amorphous Ga-Zn mixed oxide with a molar Ga-to-Zn ratio of 5:1, Ga atom (bonded to 4 O; 3.49 Å from the defect) at interstitial H (charge -1; as a hydroxyl; nearest metals Ga at 2.4 Å, Ga at 2.6 Å, Ga at 2.6 Å, Ga at 2.8 Å and Zn at 2.8 Å)
functional: r²SCAN
remark: not checked against measurements; a learned potential made the glass; it may ionize in a larger cell; metals trap two of the electrons, and in HSE06 such forms are almost never as stable as charge +1; includes a lasting rearrangement of the glass; without the cell's charged background, about 0.2 eV higher per unit of positive charge; with the core hole its sign may differ
initial-state Ga 1s core-level shift (CLS) from the mean Ga binding energy in the defect-free film: 0.12 eV
Ga 1s binding energy shift without final-state effects, relative to the same atom in the absence of the defect: 0.10 eV

amorphous 2:1:1 indium-gallium-zinc oxide, Ga atom (bonded to 4 O; 2.72 Å from the defect) at an O vacancy holding one H (charge -1; as H on metal; the missing O was bonded to 1 In and 2 Ga; nearest metals Ga at 1.9 Å, In at 2.0 Å, Ga at 2.7 Å, Zn at 3.1 Å and Zn at 3.3 Å)
functional: r²SCAN
remark: not checked against measurements; a learned potential made the glass; it may ionize in a larger cell; metals trap two of the electrons, and in HSE06 such forms are almost never as stable as charge +1; without the cell's charged background, about 0.2 eV higher per unit of positive charge; with the core hole its sign may differ
initial-state Ga 1s core-level shift (CLS) from the mean Ga binding energy in the defect-free film: -0.05 eV
Ga 1s binding energy shift without final-state effects, relative to the same atom in the absence of the defect: 0.10 eV

amorphous 1:1:4 indium-gallium-zinc oxide, Ga atom (bonded to 4 O; 3.69 Å from the defect) at an O vacancy holding one H (charge -1; as H on metal; the missing O was bonded to 1 In, 1 Ga and 1 Zn; nearest metals Ga at 2.0 Å, In at 2.1 Å, Zn at 2.4 Å, In at 3.2 Å and Zn at 3.5 Å)
functional: r²SCAN
remark: not checked against measurements; a learned potential made the glass; it may ionize in a larger cell; metals trap two of the electrons, and in HSE06 such forms are almost never as stable as charge +1; without the cell's charged background, about 0.2 eV higher per unit of positive charge; with the core hole its sign may differ
initial-state Ga 1s core-level shift (CLS) from the mean Ga binding energy in the defect-free film: 0.47 eV
Ga 1s binding energy shift without final-state effects, relative to the same atom in the absence of the defect: 0.06 eV

amorphous 1:3:2 indium-gallium-zinc oxide, Ga atom (bonded to 6 O; to 4 O without the defect; 3.80 Å from the defect) at interstitial H (charge -1; as H on metal; nearest metals In at 1.7 Å, Zn at 1.9 Å, Ga at 2.3 Å, Ga at 2.9 Å and In at 3.3 Å)
functional: r²SCAN
remark: not checked against measurements; a learned potential made the glass; usually not the lowest form at this charge; without the cell's charged background, about 0.2 eV higher per unit of positive charge; with the core hole its sign may differ
initial-state Ga 1s core-level shift (CLS) from the mean Ga binding energy in the defect-free film: -0.21 eV
Ga 1s binding energy shift without final-state effects, relative to the same atom in the absence of the defect: -0.50 eV

a-InGaZnO$_4$ cooled at a rate of 270 × 10¹² K/s, Ga atom (bonded to 4 O; 3.79 Å from the defect) at an O vacancy holding one H (charge -1; as H on metal; the missing O was bonded to 2 In, 1 Ga and 1 Zn; nearest metals Ga at 1.8 Å, Zn at 1.9 Å, In at 2.3 Å, In at 3.5 Å and In at 3.6 Å)
functional: r²SCAN
remark: not checked against measurements; a learned potential made the glass; metals trap two of the electrons, and in HSE06 such forms are almost never as stable as charge +1; includes a lasting rearrangement of the glass; without the cell's charged background, about 0.2 eV higher per unit of positive charge; with the core hole its sign may differ
initial-state Ga 1s core-level shift (CLS) from the mean Ga binding energy in the defect-free film: -0.01 eV
Ga 1s binding energy shift without final-state effects, relative to the same atom in the absence of the defect: 0.06 eV

amorphous Ga-Zn oxide (Ga:Zn = 1:1), Ga atom (with a share of the trapped electrons; neighbours O at 1.93, 1.94 and 1.95 Å; nearest metal Zn at 2.51 Å; 1.57 Å from the defect) at an O vacancy (charge 0; the missing O was bonded to 2 Ga and 1 Zn; nearest metals Zn at 1.6 Å, Ga at 1.6 Å, Ga at 2.7 Å, Zn at 3.7 Å and Ga at 3.7 Å)
functional: r²SCAN
remark: not checked against measurements; a learned potential made the glass; with the core hole its sign may differ
initial-state Ga 1s core-level shift (CLS) from the mean Ga binding energy in the defect-free film: -0.08 eV
Ga 1s binding energy shift without final-state effects, relative to the same atom in the absence of the defect: -0.27 eV

amorphous Ga-Zn mixed oxide with a molar Ga-to-Zn ratio of 2:1, Ga atom (with a share of the trapped electrons; neighbours O at 1.88, 1.92 and 1.93 Å; nearest metal Zn at 2.35 Å; 3.33 Å from the defect) at interstitial H (charge -1; as a hydroxyl; nearest metals Ga at 2.4 Å, Zn at 2.4 Å, Ga at 2.7 Å, Ga at 2.9 Å and Ga at 2.9 Å)
functional: r²SCAN
remark: not checked against measurements; a learned potential made the glass; metals trap two of the electrons, and in HSE06 such forms are almost never as stable as charge +1; includes a lasting rearrangement of the glass; without the cell's charged background, about 0.2 eV higher per unit of positive charge; with the core hole its sign may differ
initial-state Ga 1s core-level shift (CLS) from the mean Ga binding energy in the defect-free film: -0.34 eV
Ga 1s binding energy shift without final-state effects, relative to the same atom in the absence of the defect: -0.55 eV

Ga$_2$O$_3$ (amorphous), Ga atom (bonded to 4 O; to 5 O without the defect; 2.38 Å from the defect) at an O vacancy holding two H (charge +2; as one H on metal and a hydroxyl; the missing O was bonded to 3 Ga; nearest metals Ga at 1.8 Å, Ga at 1.9 Å, Ga at 2.4 Å, Ga at 3.1 Å and Ga at 3.5 Å)
functional: r²SCAN
remark: not checked against measurements; a learned potential made the glass; without the cell's charged background, about 0.2 eV higher per unit of positive charge; with the core hole its sign may differ
initial-state Ga 1s core-level shift (CLS) from the mean Ga binding energy in the defect-free film: 1.04 eV
Ga 1s binding energy shift without final-state effects, relative to the same atom in the absence of the defect: 0.85 eV